Computed values

With rev-vdW-DF2, we obtain for In3GaTe10 (indium gallium telluride) (Cm, #8) an energy of mixing from Ga2Te5 and In2Te5 in the Cmc21 structure of 2.541 meV/atom.

With WC, we obtain for a (0 1 0) slab of intermetallic Ni3AgSn3 (Cm, #8) (8.2 Å slab) (remark: doubtful: it includes the strain energy of another functional's geometry) a surface energy of 1.31 J/m2.

Calculations on intermetallic BaRh2Zn (R-3m, #166) with r2SCAN+SOC yield a density of states within about 0.2 eV of the Fermi level of 0.600 states/eV per atom and a mean Fermi velocity of 2.437 10⁵ m/s.

Calculations on a (0 1 0) slab of intermetallic Pt2NiCuAl6 (Cm, #8) (8.3 Å slab) with r2SCAN+rVV10 yield a surface energy of 1.75 J/m2.

Calculations on neutral C at an interstitial site in intermetallic MgPd2Cu (P4/mmm, #123) (simulation box of 32 atoms) with HSE06 yield a density of states within about 0.4 eV of the Fermi level of 0.218 states/eV per atom.

With PBEsol, we obtain for Bi2S2Se (Immm, #71) a shear modulus (Hill average) of 13.34 GPa, a Young's modulus (Hill average) of 36.01 GPa, a Poisson's ratio (Hill average) of 0.349, a longitudinal speed of sound in a polycrystal of 3.016 km/s, a transverse speed of sound in a polycrystal of 1.451 km/s and an elastic Debye temperature of 157.4 K.

Calculations on Al-site Be (next to 1 N) in Al6C3N2 (R-3m, #166) (1/24 substitution) with PBEsol yield a substitution energy of -0.05 eV.

With LDA, we obtain for a freestanding sheet of VCdI4 (vanadium cadmium iodide) (C2/m, #12) (number of layers: 2) an ionization potential of 4.76 eV.

Calculations on a neutral Ca-site vacancy (next to 7 Cu) in intermetallic Ca4Cu3Al (Pmm2, #25) (supercell size: 32 atoms, reference: pure elements) with PET-OMat-S (machine-learned potential) yield a formation energy of 1.79 eV.

With vdW-DF3-opt1, we obtain for bismuth oxyselenide (I4/mmm, #139) a theoretical widest gap near the Fermi level of 0.452 eV and a theoretical gap between filled and empty levels of 0.452 eV.

With r2SCAN, we obtain for a neutral Pd-site vacancy (12-fold site) in VPd5As (vanadium palladium arsenide) (P4/mmm, #123) (supercell size: 28 atoms, reference: pure elements) a formation energy of 2.03 eV.

Calculations on a neutral Te vacancy (site 2 of 4) in Ba2GeTe5 (Cm) (32-atom cell) with MS1 yield a density of states within about 0.4 eV of the Fermi level of 0.123 states/eV per atom.